monoclinic Br₂Cl₂MnZn (space group C2/m, #12); DFT-LDA (remark: doubtful); directionally averaged hole effective mass (harmonic mean) 1.035 m_0